NiRu₂Ba₃O₉ [P3̄m1] by r²SCAN-L (remark: not the ground state) -> largest on-site spin moment 1.905 μB
CrScMgS₄ [Imma] by r²SCAN+rVV10 -> largest on-site spin moment 2.895 μB
CuK₆Si₂O₈ [P1̄] by vdW-DF-C09 -> largest on-site spin moment 0.487 μB
VS₂N₃Br₂ [P1̄], neutral sulfur vacancy (Vac_S) (site 1 of 2), 32-atom simulation cell by HSE06+D3(BJ) (remark: doubtful: differences from other cells or methods may come from unequal k-meshes, smearings or other settings) -> largest on-site spin moment 1.473 μB